Computed values

Crystal & Symmetry & Case & Method & Remark & Result \\
\hline
orthorhombic Y$_{2}$Rh$_{2}$CuSi$_{3}$ & Amm2, no. 38 & - & r2SCAN & - & electron-phonon coupling parameter λ$_{ep}$ 0.31; percentage of the electron-phonon coupling constant λ from the three lowest branches 25 %; SC transition temperature (Tc) 0.00 K; anisotropic superconducting transition temperature 0.00 K; electronic specific heat coefficient γ including electron-phonon enhancement 9.6 mJ/(K² mol of formula units); N(E$_{F}$) for both spins 0.39 per eV per atom \\
monoclinic Ba$_{2}$CaAl$_{2}$As$_{4}$ & C2/m, no. 12 & 600 K & r²SCAN+rVV10 & - & frequency at 50% cumulative lattice thermal conductivity 46 1/cm; frequency at 90% cumulative lattice thermal conductivity 130 1/cm \\
monoclinic BaAuSe$_{3}$ & P2$_{1}$/m, no. 11 & electron carriers & r²SCAN + SOC & The undoped crystal's own electrons and holes change the coefficient by 10 μV/K or more up to 10²¹ per cm³ at 300 K, up to 10²¹ at 600 K and up to 10²¹ at 900 K, and the second set's often at heavier doping and lower temperature too. Those values, of which some even have their sign reversed, hang on the overlap, and on giving electrons and holes the same relaxation time. r2SCAN can close a real gap. HSE06 gives these bands no gap & Seebeck coefficient at 300 K and a carrier concentration of 1e+18 cm⁻³ 0 μV/K; Seebeck coefficient at 300 K and a carrier concentration of 1e+19 cm⁻³ 0 μV/K; Seebeck coefficient at 300 K and a carrier concentration of 1e+20 cm⁻³ 1 μV/K; Seebeck coefficient at 300 K and a carrier concentration of 1e+21 cm⁻³ 3 μV/K \\
La4Cu6MnS10 & P-1 & at 300 K & r2SCAN & - & cubic-to-harmonic force ratio in percent at classical thermal displacements 22; percentage contribution of four-phonon processes to the scattering of heat-carrying phonons 18; percentage contribution of tunneling to thermal conductivity 36 \\
rhombohedral Mn$_{2}$CrVSe$_{6}$ & R3, no. 146 & 300 K & r2SCAN & - & frequency at 50% cumulative lattice thermal conductivity 53 1/cm; frequency at 90% cumulative lattice thermal conductivity 114 1/cm \\
orthorhombic zirconium pentatelluride & Cmcm, no. 63 & electron carriers & HSE06 + SOC & - & Seebeck coefficient at 900 K and a carrier concentration of 1e+18 cm⁻³ -55 μV/K; Seebeck coefficient at 900 K and a carrier concentration of 1e+19 cm⁻³ -83 μV/K; Seebeck coefficient at 900 K and a carrier concentration of 1e+20 cm⁻³ -204 μV/K; Seebeck coefficient at 900 K and a carrier concentration of 1e+21 cm⁻³ -106 μV/K \\
HfCo2Si2 & I4/mmm & - & r2SCAN & - & maximum phonon frequency 534 1/cm; average phonon frequency ⟨ω⟩ 277 1/cm; Debye temperature from the mean lattice vibrational frequency 531 K; maximum phonon gap width Δω$_{max}$ 77 1/cm; E$_{ZPE}$ 51.5 meV per atom; specific isochoric heat capacity c$_{v}$ at T = 298 K 0.299 J g⁻¹ K⁻¹ \\
cubic Ti$_{4}$CN$_{3}$ & Pm$\bar{3}$m, no. 221 & 300 K & r2SCAN & - & cubic-to-harmonic force ratio in percent at classical thermal displacements 10; percentage contribution of four-phonon processes to the scattering of heat-carrying phonons 4; percentage contribution of tunneling to thermal conductivity 1 \\